Calculated properties

[r²SCAN+U] CoMnPtO6 (space group P-31c): cell volume per atom = 9.4 Å³ per atom